| formula | symmetry | functional | result |
|---|---|---|---|
| YBi₃O₆ | R3̄ | r²SCAN | shear modulus μ 32.9 GPa; Young modulus 81.9 GPa; ν 0.25; crystallographic density Dx 7.79 g cm⁻³; bulk modulus 53.0 GPa; universal anisotropic index 0.20 |
| GaAlSe3 | Cc | r2SCAN+rVV10 | second-order elastic constant C44 22.8 GPa; second-order elastic constant C55 22.0 GPa; second-order elastic constant C66 27.3 GPa; second-order elastic constant C15 9.1 GPa; second-order elastic constant C25 -9.3 GPa; second-order elastic constant C35 -2.4 GPa |
| Mg₃₀ZnNiO₃₂ | P4/mmm | r2SCAN+U | valence-band effective DOS at 300 K 9e+19 cm^-3; ΔE to next VB (same spin) 0.30 eV; energy distance to the opposite-spin VBM 0.66 eV |
| Sr₂CoPdO₅ | Cmc2₁ | r2SCAN+U | shear modulus μ 47.4 GPa; Young modulus 118 GPa; ν 0.25; crystallographic density Dx 5.98 g cm⁻³; bulk modulus 75.2 GPa; universal anisotropic index 1.3 |
| Hf5P2Te4 | R-3m | r2SCAN+rVV10 | occupation n_5p per Te atom 4.3; occupied Te 5p band centre relative to EF -3.72 eV |
| Ga3Ge | I4/mmm | r²SCAN | occupation n_4p per Ge atom 2.4; occupied Ge 4p band centre relative to EF -3.69 eV |
| B2 HoZn | - | r²SCAN | second-order elastic constant C11 100 GPa; second-order elastic constant C12 52.8 GPa; second-order elastic constant C44 49.6 GPa |
| Ag₃Ga | Imm2 | r²SCAN | avg. Im ε_inter for λ from 800 to 2500 nm 32 |
| TaMnFeAl | F4̄3m | r²SCAN | ratio of absorption cross-section to particle volume for a small sphere suspended in water at wavelengths of 400 to 700 nm 12 μm²/μm³; ratio of absorption cross-section to particle volume for a small sphere suspended in water at wavelengths of 700 to 1350 nm 5.4 μm²/μm³ |
| Sc₆CuIn₂ | P6̄2m | r²SCAN | Sc 3d partial density of states at the Fermi level per eV per Sc atom 0.71; Cu 3d partial density of states at the Fermi level per eV per Cu atom 0.057; In 5s partial density of states at the Fermi level per eV per In atom 0.015; In 5p partial density of states at the Fermi level per eV per In atom 0.22 |
| CaMnRh | P4/nmm | r²SCAN | DOS at EF 0.36 per eV per atom |
| MnNi₁₂Ge₃ | P4/mmm | r²SCAN | atomic volume 11.1 A^3/atom |
| Mg₂Pd₄AuTe | R3̄m | r²SCAN | ΔEf -0.50 eV/atom |
| W₈Mn | I4/mmm | r²SCAN | average Bader charge of W -0.03 e; average Bader charge of Mn 0.25 e |
| Sc₃TiRh₄ | P4/mmm | r²SCAN | plasma energy ħω_p 3.73 eV; square root of the mean-square Fermi velocity 3.63 ×10⁵ m/s; product of electrical resistivity ρ and carrier mean free path λ 14.1 ×10⁻¹⁶ Ω m²; minimum unscreened plasma frequency 3.29 eV; largest principal value of ωp 4.48 eV; resistivity scaling figure of merit ρλ for the best axis 10.6 ×10⁻¹⁶ Ω m² |
| CaAg₄Sb₂ | R3̄m | HSE06 | calculated band gap 0.00 eV |
| Ba4InTaO8 | Cmmm | r²SCAN | second-order elastic constant C11 186 GPa; second-order elastic constant C12 75.5 GPa; second-order elastic constant C13 65.5 GPa; second-order elastic constant C22 191 GPa; second-order elastic constant C23 76.3 GPa; second-order elastic constant C33 186 GPa |
| rubidium polyphosphate | Cmcm | r²SCAN | P–O nearest-neighbor distance 1.49 angstrom; Rb–O nearest-neighbor distance 2.96 angstrom |
| ZnCoGeO4 | P4122 | r2SCAN+U | calculated smallest direct gap 2.45 eV |
| C₇H₆AgF₃N₄O₃S | P2₁ | r2SCAN+SOC | hole-band spin splitting 0.00 meV; α (VB spin splitting) 0.06 eV Å; spin-splitting energy ΔE (CB) 0.00 meV |
| YScCmSbO₇ | Imma | r²SCAN | electron effective mass for density of states calculations 0.54 m₀; conduction-band effective DOS at 300 K 9.9e+18 cm^-3; splitting between the lowest CB and the next like-spin CB 0.81 eV; mh 4.0 m₀; DOS effective mass m*_DOS (holes) 11 m₀; valence-band effective DOS at 300 K 9.7e+20 cm^-3 |
| Nb₃Ni₄Ge₄ | Immm | r²SCAN | average volume of niobium atoms by Bader partitioning 14.4 Å³; average volume of nickel atoms by Bader partitioning 12.1 Å³; average volume of germanium atoms by Bader partitioning 15.6 Å³ |
| CaIrGa₂Al₂ | Pmma | r²SCAN | abs(CQ) for Ga 18.0 MHz; max. NQR freq. (Ga) 9.39 MHz |
| Hg₂PuF₈ | I4̄ | r2SCAN+U | saturation magnetisation μ_0M_s 0.28 T |
| YCo₃O₆ | C2/m | r2SCAN+U | ΔEf -1.89 eV/atom |
| C₈H₄IO₃Re | P2₁2₁2₁ | r2SCAN+rVV10 | occupation n_2p per O atom 4.4; oxygen 2p band centre (filled states only, valence band top at zero) -5.65 eV; occupation n_5p per I atom 4.9; iodine 5p band centre (filled states only, valence band top at zero) -1.53 eV |
| PaSbTe | P4/nmm | r2SCAN+rVV10 | Pa-site μ_spin magnitude (incl. SOC) 1.05 Bohr magnetons |
| ZrPd₁₅Bi₄ | P4/mmm | r²SCAN | DOS at EF 0.77 per eV per atom |
| Ba₂Au₄SnSb₃ | P4̄m2 | r2SCAN+rVV10 | electric field gradient Vzz at Ba 1.75 ×10²¹ V/m²; ηQ(Ba) 0.74; abs(CQ) for Ba 9.98 MHz; max. NQR freq. (Ba) 5.43 MHz; electric field gradient Vzz at Sn -19.3 ×10²¹ V/m²; ηQ(Sn) 0.00 |
| SmCoC₂ | Amm2 | r²SCAN | imaginary part of the interband dielectric function at 3 eV 11; imaginary part of the interband dielectric function at 5 eV 7.1 |
| In₂GaAlS₆ | C2/c | r²SCAN | effective mass of electrons at an angle of 20° to [101̄] 0.40 m₀; effective mass of electrons at an angle of 20° to [101] 0.46 m₀; me*[010] 0.56 m₀ |
| RhPd₃Si₂ | Pmc2₁ | r²SCAN | free-carrier plasma energy without interband screening 3.37 eV; minimum unscreened plasma energy over polarizations 2.40 eV; position of the lowest plasmon resonance 17.94 eV; solar absorptivity of the opaque material 46 %; light transmittance τv of a 10 nm layer 24 %; hyperbolic bandwidth 0.00 eV |